{"compound": "ThSc3As4", "space_group": "Pm-3m", "method": "r2SCAN", "formation energy [eV per atom]": -1.54}
{"compound": "ilmenite-type cobalt titanate", "measured": "formation enthalpy -291.5 kcal/mol, or -2.528 eV/atom (298 K)", "method": "LDA", "remark": "doubtful: it includes the strain energy of another functional's geometry", "formation energy [eV per atom]": -2.37}
{"compound": "Suzuki phase Na₆MnCl₈", "method": "RPBE", "remark": "doubtful: it includes the strain energy of another functional's geometry", "formation energy [eV per atom]": -1.67}
{"compound": "orthorhombic RuMnO₄", "space_group": "Cmmm", "method": "PBEsol", "remark": "doubtful", "formation energy [eV per atom]": -1.51}